copper magnesium tin telluride Cu2MgSnTe4 [I-42m, #121] by r2SCAN+rVV10 → modulus of elasticity in shear 19.4 GPa, Young's modulus E 51.4 GPa, lateral contraction ratio ν 0.33, calculated density 5.49 g/cc, hydrostatic bulk modulus 49.9 GPa, universal anisotropy index A^U 0.83
PbTaF7 [P21/m] by DFT (r2SCAN) → modulus of elasticity in shear 25.3 GPa, Young's modulus E 65.9 GPa, lateral contraction ratio ν 0.30, calculated density 7.12 g/cc, hydrostatic bulk modulus 54.4 GPa, universal anisotropy index A^U 0.57
vanadium chromium boride V2CrB6 [P6/mmm, #191] by DFT (r2SCAN) → modulus of elasticity in shear 237 GPa, Young's modulus E 552 GPa, lateral contraction ratio ν 0.16, calculated density 5.20 g/cc, hydrostatic bulk modulus 268 GPa, universal anisotropy index A^U 0.17
NiIr4 [I4/m] by DFT (r2SCAN) → modulus of elasticity in shear 186 GPa, Young's modulus E 472 GPa, lateral contraction ratio ν 0.27, calculated density 20.2 g/cc, hydrostatic bulk modulus 338 GPa, universal anisotropy index A^U 0.28
Ni2CoTeO6 [R3, #146] by r2SCAN+U → modulus of elasticity in shear 76.5 GPa, Young's modulus E 201 GPa, lateral contraction ratio ν 0.31, calculated density 6.28 g/cc, hydrostatic bulk modulus 175 GPa, universal anisotropy index A^U 0.09
potassium lithium lead oxide K2Li14Pb3O14 [Immm, #71] by DFT (r2SCAN) → modulus of elasticity in shear 41.9 GPa, Young's modulus E 107 GPa, lateral contraction ratio ν 0.27, calculated density 4.61 g/cc, hydrostatic bulk modulus 77.4 GPa, universal anisotropy index A^U 0.26
barium platinum sulfide Ba6PtS5 [C2/m, #12] by r2SCAN+rVV10 → modulus of elasticity in shear 25.6 GPa, Young's modulus E 64.8 GPa, lateral contraction ratio ν 0.26, calculated density 5.02 g/cc, hydrostatic bulk modulus 45.9 GPa, universal anisotropy index A^U 1.0
rubidium potassium bismuth selenide RbK2BiSe3 [P2_13, #198] by r2SCAN+rVV10 → modulus of elasticity in shear 9.5 GPa, Young's modulus E 24.0 GPa, lateral contraction ratio ν 0.26, calculated density 4.27 g/cc, hydrostatic bulk modulus 16.8 GPa, universal anisotropy index A^U 0.29
C18H12CuN6S4 [P-1, #2] by r2SCAN+rVV10 → modulus of elasticity in shear 5.4 GPa, Young's modulus E 14.5 GPa, lateral contraction ratio ν 0.34, calculated density 1.66 g/cc, hydrostatic bulk modulus 14.5 GPa, universal anisotropy index A^U 3.3
Sr2FeO3F [P4/nmm] by r2SCAN+U → modulus of elasticity in shear 51.3 GPa, Young's modulus E 133 GPa, lateral contraction ratio ν 0.30, calculated density 5.04 g/cc, hydrostatic bulk modulus 109 GPa, universal anisotropy index A^U 0.31
Co2NiPd6 [Fmmm] by DFT (r2SCAN) → modulus of elasticity in shear 67.5 GPa, Young's modulus E 179 GPa, lateral contraction ratio ν 0.33, calculated density 10.9 g/cc, hydrostatic bulk modulus 174 GPa, universal anisotropy index A^U 0.87
La6N3SeS2 [C2/m, #12] by DFT (r2SCAN) → modulus of elasticity in shear 49.7 GPa, Young's modulus E 128 GPa, lateral contraction ratio ν 0.29, calculated density 6.33 g/cc, hydrostatic bulk modulus 99.8 GPa, universal anisotropy index A^U 0.48